Relaxed structures from a DFT study of the aqueous oxidation of the Si-Sb bond of SiH2(OH)-SbH2 (a cluster model of antimony-doped silicon) by H2SO5; 3 further explicit waters, its parts already together

They can include metastable forms and fragments. Learned potentials proposed many of the starting structures.

The reactants' complex (13 H, 9 O, 1 S, 1 Sb and 1 Si atoms, singlet), relaxed in B3LYP-D4 in a continuum of water:
25
pbc="F F F"
O -0.132 -1.192 -1.4
Si -0.029 -2.697 -0.658
Sb -0.276 -2.396 1.909
O -0.164 1.412 1.315
O -1.566 1.53 1.608
S -2.454 1.441 0.198
O -3.772 1.671 0.74
O -1.935 2.492 -0.661
O -2.233 0.1 -0.327
O 2.696 0.211 1.173
O 1.817 0.509 -1.242
O 0.692 2.772 -1.525
H -0.899 -0.637 -1.108
H -1.045 -3.603 -1.255
H 1.326 -3.193 -0.999
H -1.949 -2.773 1.863
H 0.157 -4.035 2.175
H 0.023 0.481 1.552
H 1.075 -0.179 -1.341
H 2.187 -0.496 1.606
H 2.531 0.999 1.715
H 1.375 1.439 -1.358
H 2.162 0.427 -0.283
H 0.659 3.04 -2.456
H -0.246 2.679 -1.242

The products' complex (13 H, 9 O, 1 S, 1 Sb and 1 Si atoms, singlet), relaxed in B3LYP-D4 in a continuum of water:
25
pbc="F F F"
O 0.226 2.199 -1.208
Si 0.361 1.055 -2.38
Sb -1.002 -0.206 1.682
O -0.144 -0.441 -1.889
O 2.872 -0.323 1.654
S 2.237 1.077 2.028
O 2.067 1.817 0.783
O 0.93 0.786 2.673
O 3.172 1.655 2.963
O -2.8 -1.081 -1.561
O -3.161 -0.711 1.009
O 1.638 -1.708 -0.223
H 0.825 2.109 -0.431
H 1.772 0.95 -2.825
H -0.552 1.463 -3.464
H -1.675 0.049 3.237
H -1.36 1.399 1.212
H 0.463 -0.945 -1.291
H 2.305 -2.183 -0.746
H -2.934 -1.997 -1.85
H -1.838 -0.9 -1.698
H -3.793 0.014 1.148
H -3.113 -0.866 0.011
H 1.136 -2.401 0.241
H 2.37 -0.812 0.924

An intermediate (13 H, 9 O, 1 S, 1 Sb and 1 Si atoms, singlet), relaxed in B3LYP-D4 in a continuum of water:
25
pbc="F F F"
O -0.298 1.811 0.601
Si -0.209 1.49 2.155
Sb 0.193 -1.143 2.385
O 0.609 -1.88 0.58
O -1.349 -1.118 -1.212
S -2.469 -0.466 -0.491
O -3.766 -0.802 -1.044
O -2.339 -0.694 0.951
O -2.309 1.082 -0.727
O 1.445 1.452 -1.166
O 0.022 0.394 -3.04
O 2.804 -0.547 -0.285
H -1.484 1.434 -0.191
H -1.448 1.667 2.941
H 0.989 2.011 2.85
H -0.968 -2.199 2.985
H 1.624 -1.68 3.094
H -0.089 -1.637 -0.08
H 0.531 -0.173 -3.64
H 0.742 1.629 -0.407
H 2.04 0.684 -0.837
H -0.513 -0.221 -2.483
H 0.92 1.071 -1.957
H 3.268 -1.032 -0.984
H 2.054 -1.132 0.001

An intermediate (13 H, 9 O, 1 S, 1 Sb and 1 Si atoms, singlet), relaxed in B3LYP-D4 in a continuum of water:
25
pbc="F F F"
O -0.36 1.871 0.629
Si -0.319 1.431 2.196
Sb 0.149 -1.153 2.304
O 0.579 -1.842 0.496
O -1.38 -1.162 -1.241
S -2.452 -0.428 -0.483
O -3.779 -0.894 -0.884
O -2.206 -0.644 0.97
O -2.306 1.038 -0.772
O 1.5 1.44 -1.23
O 0.021 0.345 -2.967
O 2.797 -0.53 -0.298
H -1.17 1.593 0.051
H -1.581 1.604 2.936
H 0.855 2.046 2.842
H -0.992 -2.203 2.938
H 1.612 -1.625 2.995
H -0.138 -1.619 -0.162
H 0.516 -0.24 -3.561
H 0.86 1.679 -0.497
H 2.085 0.664 -0.864
H -0.531 -0.255 -2.394
H 0.918 1.017 -1.986
H 3.288 -1.016 -0.978
H 2.034 -1.115 -0.039

An intermediate (13 H, 9 O, 1 S, 1 Sb and 1 Si atoms, singlet), relaxed in B3LYP-D4 in a continuum of water:
25
pbc="F F F"
O -2.689 0.027 -2.426
Si -1.429 -0.665 -3.167
Sb 0.806 0.459 -2.301
O 0.33 1.765 -0.878
O -0.625 -1.06 -0.033
S -1.678 -0.477 0.807
O -2.987 -0.526 0.142
O -1.732 -1.003 2.162
O -1.305 1.05 0.967
O 2.412 1.855 0.743
O 1.964 -0.762 1.297
O 0.615 -0.961 3.72
H -0.7 1.358 0.196
H -1.196 -2.091 -2.877
H -1.437 -0.313 -4.596
H 1.648 1.451 -3.366
H 1.959 -0.512 -1.57
H 1.136 1.909 -0.288
H -2.884 -0.18 -1.467
H 2.301 0.908 1.03
H 2.241 2.386 1.535
H 1.188 -0.93 0.727
H 1.604 -0.859 2.21
H -0.252 -1.013 3.261
H 0.71 -1.814 4.172

The reactants' complex (13 H, 9 O, 1 S, 1 Sb and 1 Si atoms, singlet), relaxed in B3LYP-D4 in a continuum of water:
25
pbc="F F F"
O 0.101 -2.366 -0.181
Si 1.018 -1.94 -1.595
Sb 0.103 0.235 -2.682
O 1.955 0.612 0.41
O 1.804 0.824 1.827
S 0.535 -0.063 2.398
O 0.622 0.249 3.802
O 0.859 -1.459 2.071
O -0.652 0.398 1.701
O 1.209 2.981 -0.436
O -2.366 -2.123 -0.221
O -1.198 3.002 0.83
H -0.965 -2.294 -0.211
H 0.876 -3.12 -2.479
H 2.4 -1.856 -1.083
H -0.981 0.435 -1.37
H -1.053 -0.702 -3.544
H -1.246 3.621 1.575
H 0.416 -2.016 0.734
H 1.046 2.961 -1.392
H 0.313 3.084 -0.022
H -2.563 -1.284 -0.673
H -2.813 -2.81 -0.744
H 1.66 1.511 0.043
H -1.08 2.119 1.239
